DFT results

compound; case; functional; remark; total cross section for ionization by electron impact at 12 eV [Å²]; total cross section for ionization by electron impact at 15 eV [Å²]; total cross section for ionization by electron impact at 20 eV [Å²]; total cross section for ionization by electron impact at 30 eV [Å²]; total cross section for ionization by electron impact at 50 eV [Å²]; total cross section for ionization by electron impact at 70 eV [Å²]
gaseous nPrOH; name: 1-propanol; binary-encounter-Bethe (BEB) theory on Hartree-Fock orbitals with an ωB97M-V threshold; not checked against measurements; 0.135; 0.795; 2.75; 6.00; 8.96; 9.76
gaseous ZrCl3(OEt); name: trichloro(ethoxo)zirconium; binary-encounter-Bethe (BEB) theory on Hartree-Fock orbitals with an ωB97M-V threshold; "not checked against measurements; Hartree-Fock's electronic state may differ from DFT's"; 0.265; 2.02; 6.55; 12.8; 18.0; 19.3
gaseous tBuF; name: tert-butyl fluoride; binary-encounter-Bethe (BEB) theory on Hartree-Fock orbitals with an ωB97M-V threshold; not checked against measurements; 0.0840; 0.667; 2.83; 6.55; 10.1; 11.1
gaseous GeCl4(py); name: tetrachloro(pyridine)germanium; binary-encounter-Bethe (BEB) theory on Hartree-Fock orbitals with an ωB97M-V threshold; not checked against measurements; 0.362; 2.94; 8.76; 17.2; 24.5; 26.0
gaseous ScCl3(OMe2); name: trichloro(dimethyl ether)scandium; binary-encounter-Bethe (BEB) theory on Hartree-Fock orbitals with an ωB97M-V threshold; "not checked against measurements; Hartree-Fock's electronic state may differ from DFT's"; 0.140; 2.23; 6.51; 12.6; 17.7; 18.8
gaseous MoO2MeCl; name: chloro(methyl)dioxomolybdenum; binary-encounter-Bethe (BEB) theory on Hartree-Fock orbitals with an ωB97M-V threshold; "not checked against measurements; Hartree-Fock's electronic state may differ from DFT's"; 0.0415; 0.616; 2.98; 6.80; 10.3; 11.4
gaseous ScHCl2; name: dichlorohydridoscandium; binary-encounter-Bethe (BEB) theory on Hartree-Fock orbitals with an ωB97M-V threshold; "not checked against measurements; Hartree-Fock's electronic state may differ from DFT's"; 0.147; 1.46; 4.17; 7.34; 9.63; 10.0
gaseous SiCl3(O2CH); name: trichloro(formato)silane; binary-encounter-Bethe (BEB) theory on Hartree-Fock orbitals with an ωB97M-V threshold; not checked against measurements; 0.0625; 0.970; 4.06; 9.03; 13.6; 14.8
gaseous TeF5; name: tellurium pentafluoride; binary-encounter-Bethe (BEB) theory on Hartree-Fock orbitals with an ωB97M-V threshold; not checked against measurements; 0.000489; 0.0892; 0.425; 2.67; 5.46; 6.76
gaseous AsH2(OMe); name: methoxyarsine; binary-encounter-Bethe (BEB) theory on Hartree-Fock orbitals with an ωB97M-V threshold; not checked against measurements; 0.304; 1.21; 3.04; 5.81; 8.06; 8.53
gaseous triazole; name: 1,2,4-triazole; binary-encounter-Bethe (BEB) theory on Hartree-Fock orbitals with an ωB97M-V threshold; not checked against measurements; 0.234; 1.02; 2.57; 5.26; 7.89; 8.69
gaseous AlMe2Cl; name: chlorodimethylaluminium (DMAC); binary-encounter-Bethe (BEB) theory on Hartree-Fock orbitals with an ωB97M-V threshold; not checked against measurements; 0.259; 1.40; 4.50; 8.47; 11.5; 12.0
gaseous SiH3Me; name: methylsilane; binary-encounter-Bethe (BEB) theory on Hartree-Fock orbitals with an ωB97M-V threshold; not checked against measurements; 0.0318; 0.805; 2.65; 5.24; 7.08; 7.30
gaseous GeMeCl3; name: trichloro(methyl)germane; binary-encounter-Bethe (BEB) theory on Hartree-Fock orbitals with an ωB97M-V threshold; not checked against measurements; 0.0567; 1.29; 4.83; 9.75; 13.7; 14.5
gaseous BeBr2; name: beryllium dibromide; binary-encounter-Bethe (BEB) theory on Hartree-Fock orbitals with an ωB97M-V threshold; not checked against measurements; 0.247; 1.83; 4.50; 7.47; 9.42; 9.50